When the (110) surface of SrAuBiSe₃ [P2₁/m] (t_film = 10.8 Å) is calculated with HISS, the calculated min. direct gap is 1.185 eV.
When the (110) surface of FePtCu₂ [P4mm] (t_film = 9.5 Å) is calculated with hybrid DFT (HSE06) (remark: doubtful: it includes the strain energy of another functional's geometry), the γ_surf is 1.7 J m-2.
When a neutral Nb vacancy (next to 4 C and 2 N) in TiNb₃C₂N₂ [I4/mmm] (periodic cell with 32 atoms) is calculated with DFT (r2SCAN), the mean density of states in a window of roughly ±0.4 eV centred on E_F is 0.328 states/eV per atom.
When Rh substituting for Ti in TiS3 [P21/m] (1 in 8) is calculated with rev-vdW-DF2, the calculated maximum gap around the Fermi energy is 0.364 eV and the calculated electronic gap between occupied and empty levels is 0.000 eV. As measured, undoped TiS3 (P21/m) has a band gap of 1.3 eV.
We ran mBEEF on InGaAl₃Sb₅ [Imm2] and found that its directionally averaged hole effective mass (harmonic mean) is 0.148 m_e.
We ran AM05 on the (100) surface of Co₂Ni₃Al₂ [C2/m] (t_film = 11.2 Å) (remark: doubtful: it includes the strain energy of another functional's geometry) and found that its γ_surf is 2.8 J m-2.
When a slab cut parallel to the (100) plane of Fe₁₀Si (ca. 10 Å thick) is calculated with DFT-PBEsol, the mean density of states in a window of roughly ±0.2 eV centred on E_F is 0.985 states/eV per atom, the spin polarization near the Fermi level is -14.07 % and the maximum local spin moment is 2.858 μB.
We ran DFT-PBEsol on SrTeO₄ [C2/c] and found that its Hill-averaged shear modulus G_H is 43.17 GPa, its Hill Young's modulus E_H is 108.2 GPa, its Poisson's ratio from the Hill-averaged bulk and shear moduli is 0.253, its v_L (polycrystal) is 4.903 km s⁻¹ and its transverse elastic wave velocity in the polycrystal is 2.821 km s⁻¹.
We ran HISS on a neutral Sc vacancy in Sc₃MnAl₃Si₂ [P31m] (periodic cell with 27 atoms) (remark: not the ground state; doubtful) and found that its M_tot per cell is 8.769 μB.
We ran DFT (r2SCAN) on a neutral N interstitial defect in TaTi₂C₂Si [P3̄m1] (periodic cell with 48 atoms) and found that its largest displacement magnitude among host-lattice atoms is 0.081 angstrom.
When Y₄HfZr₂O₁₂ [P1̄] is calculated with r2SCANh, the calculated electronic band gap is 5.7 eV.
When a Se dopant on a Te site in Cu₂ZnSiS₂Te₂ [C2] (sublattice concentration 1/8) is calculated with HSE12+SOC, the calculated maximum gap around the Fermi energy is 2.055 eV and the calculated electronic gap between occupied and empty levels is 2.055 eV.
We ran DFT (r2SCAN) on Ta substituting for Y in LaYPd6 [P4/mmm] (1 in 4) and found that its lattice parameter a is 4.126 angstrom, its c is 8.270 angstrom, its doped-site bond distance d_avg, averaged over the 12 nearest neighbours is 2.803 angstrom and its relative variation of the volume per atom is -1.576 %.
When the (0001) surface of Co₃Ni₃Cu [P6₃/m] (t_film = 10.0 Å) is calculated with EAM (force field), the γ_surf is 1.8 J m-2.
When the (001) surface of β-LiSn [I41/amd] (10.7 Å film) is calculated with hybrid DFT (HSE06), the vacuum work function is 3.8 eV.
We ran MACE-MPA-0 (machine-learned potential) on Hg2SiGeO6 [R-3] and found that its K_0 is 179 GPa.
When Ti2CoNi [Amm2] is calculated with HSEsol (remark: doubtful: it includes the strain energy of another functional's geometry), the mixing energy relative to TiCo and TiNi in the Cmcm structure is 25.43 meV atom⁻¹.
We ran hybrid DFT (HSE06) on the (101̄0) surface of Sr₂Pt₃Zn₆ [P6̄2m] (t_film = 20.0 Å) and found that its vacuum work function is 3.2 eV.
When L12 VPd₃ is calculated with MEAM (force field), the lowest zone-centre optic mode frequency (negative when imaginary) is 143.4 cm^-1.
When SrMn₂F₆ [C2/m] is calculated with DFT-PBEsol (remark: not the ground state), the conduction-band effective mass is 0.57 m_e.
When Se substituting for As (site 3 of 4) in In3Ga3P2As4 [P1] (1 in 8) is calculated with DFT-PBEsol (remark: doubtful), the substitution energy E_sub is -0.2 eV.
We ran hybrid DFT (HSE06) on As substituting for O (site 2 of 2) in BeH2O2 [P212121] (1 in 16) and found that its lattice parameter a is 4.946 angstrom, its lattice parameter b is 4.685 angstrom, its c is 7.268 angstrom, its average distance from the impurity site to its closest neighbour is 1.503 angstrom and its relative variation of the volume per atom is 14.45 %.
When Ga substituting for Ge in La10Ge3As3 [P-62m] (1 in 6) is calculated with rev-vdW-DF2 (remark: doubtful: it includes the strain energy of another functional's geometry), the substitution energy E_sub is 0.8 eV.
We ran DFT-PBEsol on the (001) surface of Sc₂BiO [P4/nmm] (t_film = 8.3 Å) and found that its γ_surf is 0.6 J m-2.
When neutral interstitial B in GaAlBAs₃ [Cm] (periodic cell with 36 atoms) is calculated with TASK (remark: doubtful), the M_tot per cell is 0.018 μB and the maximum local spin moment is 0.013 μB.
We ran DFT (LDA) on the (110) surface of Sc₃BiTe₂ [I4/mmm] (t_film = 5.8 Å) and found that its mean density of states in a window of roughly ±0.2 eV centred on E_F is 0.803 states/eV per atom.
When Ga₂Al₂AsSb₃ [Cm] is calculated with DFT-PBEsol, the atomic volume is 27 A^3/atom.
When a Nb dopant on a vanadium site in L12 VCo₃ (sublattice concentration 1/8) is calculated with DFT (r2SCAN), the lattice parameter a is 3.493 angstrom, the doped-site bond distance d_avg, averaged over the 12 nearest neighbours is 2.518 angstrom and the relative variation of the volume per atom is 1.454 %.
When a 2D form of NiS₂ is calculated with r2SCAN+rVV10, the E_vac − E_VBM is 5.5 eV.
We ran DFT-PBEsol on a neutral K vacancy in KBaSb [P31m] (periodic cell with 27 atoms) and found that its calculated maximum gap around the Fermi energy is 0.661 eV and its calculated electronic gap between occupied and empty levels is 0.000 eV.
We ran hybrid DFT (HSE06) on a neutral O vacancy (6-fold site) in Li₂MgTiO₄ [I4̄m2] (40-atom host supercell, chemical potentials taken from the elemental phases) (remark: doubtful: it includes the strain energy of another functional's geometry) and found that its formation enthalpy is 6.2 eV.
When L12 ScAl₃ is calculated with r2SCAN+rVV10, the mean density of states in a window of roughly ±0.4 eV centred on E_F is 0.306 states/eV per atom.